Calculated properties

fluorite-type nickel disilicide (311) surface, film 4.9 angstroms in thickness by optPBE-vdW => work function Φ 5.0 eV; vs lab value: NiSi2 (Fm-3m): work function 5.03 eV
tetragonal NbAlC (110) surface (No. 129), film 11.1 angstroms in thickness by r2SCAN => work function Φ 3.8 eV